Computed values

With DFT-r2SCAN, we obtain for the (110) surface of PtAu3 [Pmmm] (9.3 Å film) a mean nearest-neighbour (NN) spacing of 2.819 angstrom, a slab thickness d between the centres of the outermost atoms of 7.216 angstrom and a smallest interatomic separation of 2.771 angstrom.

Calculations on the (11-20) surface of Ba2SeTe [R-3m] (19.0 Å film) with DFT-HSE06 yield a mean nearest-neighbour (NN) spacing of 3.297 angstrom, a slab thickness d between the centres of the outermost atoms of 17.13 angstrom and a smallest interatomic separation of 3.179 angstrom.

Calculations on a (010)-oriented film of intermetallic Ta5Sn (~14 Å thick ({110} of the parent cubic lattice), outermost Ta replaced by Nb) with DFT-PBEsol yield a mean nearest-neighbour (NN) spacing of 2.811 angstrom, a vertical height h between the lowest and highest atoms of 11.30 angstrom and a distance from a substituted site to the nearest host atom in the film of 2.743 angstrom.

With DFT-r2SCAN, we obtain for the (110) surface of CaZn [Pm-3m] (10.2 Å film) a mean nearest-neighbour (NN) spacing of 3.024 angstrom, a slab thickness d between the centres of the outermost atoms of 7.980 angstrom and a smallest interatomic separation of 3.007 angstrom.

Calculations on the ordered Rb0.5Na0.5PbAs(11-20) surface [P3m1, #156] (slab thickness = 6.4 Å) with DFT-HSE06 yield a mean nearest-neighbour (NN) spacing of 2.877 angstrom, a slab thickness d between the centres of the outermost atoms of 5.399 angstrom and a smallest interatomic separation of 2.684 angstrom.

With DFT-r2SCAN, we obtain for the intermetallic PdAg5(100) surface [Cmmm, #65] (slab thickness = 8.1 Å) a mean nearest-neighbour (NN) spacing of 2.810 angstrom, a slab thickness d between the centres of the outermost atoms of 6.138 angstrom and a smallest interatomic separation of 2.772 angstrom.

Calculations on the intermetallic Ti2TaMo3(110) surface [P4mm, #99] (slab thickness = 6.7 Å) with DFT-r2SCAN yield a mean nearest-neighbour (NN) spacing of 2.646 angstrom, a slab thickness d between the centres of the outermost atoms of 4.495 angstrom and a smallest interatomic separation of 2.576 angstrom.

With DFT-r2SCAN, we obtain for the intermetallic Lu5Ir2(001) surface [C2/c, #15] (slab thickness = 3.5 Å) a mean nearest-neighbour (NN) spacing of 2.651 angstrom, a slab thickness d between the centres of the outermost atoms of 3.163 angstrom and a smallest interatomic separation of 2.610 angstrom.

With DFT-PBEsol, we obtain for the (11-20) surface of CoPdNi2 [P3m1] (5.1 Å film) a mean nearest-neighbour (NN) spacing of 2.387 angstrom, a slab thickness d between the centres of the outermost atoms of 4.210 angstrom and a smallest interatomic separation of 2.324 angstrom.

With DFT-r2SCAN, we obtain for the (10-10) surface of Na3LaCl6 [R-3] (8.1 Å film) a mean nearest-neighbour (NN) spacing of 2.726 angstrom, a slab thickness d between the centres of the outermost atoms of 6.888 angstrom and a smallest interatomic separation of 2.628 angstrom.

Calculations on the As2 B1 K3(110) surface [C2/c, #15] (slab thickness = 12.6 Å) with DFT-HSE06 yield a mean nearest-neighbour (NN) spacing of 2.517 angstrom, a slab thickness d between the centres of the outermost atoms of 10.98 angstrom and a smallest interatomic separation of 1.861 angstrom.

Calculations on the (010) surface of K2Li3Br5 [C2/m] (8.4 Å film) with DFT-HSE06 yield a mean nearest-neighbour (NN) spacing of 2.641 angstrom, a slab thickness d between the centres of the outermost atoms of 7.254 angstrom and a smallest interatomic separation of 2.402 angstrom.